Formula; Space group; System; Theory; Remark; A_iso(⁶⁹Ga) [MHz]; ⁶⁹Ga anisotropic hyperfine parameter b (A∥ = a + 2b) [MHz]
wurtzite gallium nitride; P63mc, No. 186; phosphorus–vacancy complex (P_{N}–V_{N}), charge 0, spin 1/2, about Cs symmetry, nucleus: Ga with 2 N at 1.96 Å, 1 P at 2.26 Å and 1 Ga at 2.65 Å, 3.15 Å from the atom with the most spin; PBEsol on HSE06 geometries; the isotropic part lacks core polarization; 955; 29.1
monoclinic gallium oxide; -; zinc incorporated on the gallium sublattice (Zn_{Ga}), charge +1, spin 1, on the Ga site with 4 O at a mean 1.84 Å, about Cs symmetry, nucleus: Ga with 4 O at 1.82 to 1.87 Å, 3.23 Å from the atom with the most spin; r²SCAN on HSE06 geometries; "the isotropic part lacks core polarization; in a test radical the isotropic part was over 25% off the all-electron value"; -35.2; 0.65